DFT results

compound  system  method  remark  thermochemical threshold at 0 K [eV]
gas-phase dissociative electron attachment e⁻ + MnCp(CO)2(CNMe) → MnCp(CO)2 + CNMe⁻ (as loosely held pieces)  CNMe: methyl isocyanide  B2GP-PLYP-D3(BJ)//ωB97X-D3(BJ)  not checked against measurements; the double hybrid and the other functionals disagree; a ground state's spin is unsure; spin-contaminated  3.40
gas-phase dissociative ionization e⁻ + MgCp(tBu) → Mg(tBu) + Cp⁺ + 2 e⁻  -  r2SCAN-D4//ωB97X-D3(BJ)  not checked against measurements  11.59
gas-phase dissociative electron attachment e⁻ + CrO2H(NMe2) → Cr(O)H(NMe2) + O⁻  -  ωB97M-V//ωB97X-D3(BJ)  not checked against measurements; unsure, as CCSD(T) disagrees; the double hybrid and the other functionals disagree  3.36
the gas-phase dissociative ionization e⁻ + Nb(O)H(OiPr)2 → Nb(O)H(OiPr)⁺ (rearranged) + OiPr + 2 e⁻  -  r2SCAN-D4//ωB97X-D3(BJ)  not checked against measurements; a ground state's spin is unsure  12.29